First-principles data

CrB(010) on top of SiGe(110); r2SCAN+rVV10; shortest distance across 2.16 Å; interface dipole -0.517 eV
ScPd₃(110) on top of PrScO₃(100); r2SCAN+rVV10; shortest distance across 2.02 Å; interface dipole 0.696 eV
I41md TaAs(103) on Fm-3m CaS(100), fit 2; r2SCAN+rVV10; shortest distance across 2.64 Å; interface dipole 1.27 eV
Tl(101̄0) on top of HfSiO₄(100); r2SCAN+rVV10; shortest distance across 2.73 Å; interface dipole -0.522 eV
IrO₂(110) on top of FeSi(100); r2SCAN+rVV10; shortest distance across 1.72 Å; interface dipole 1.36 eV
CsPbCl₃(100) on top of Cu₂ZnSnS₄(100); r2SCAN+rVV10; shortest distance across 2.22 Å
Mg(0001) on top of FeAs₂(010); r2SCAN+rVV10; shortest distance across 2.56 Å; interface dipole -1.13 eV
Zr₅Al₃C(0001) on top of Ag₂BaSnS₄(010), coincidence cell 2; r2SCAN+rVV10; shortest distance across 2.28 Å; interface dipole -1.62 eV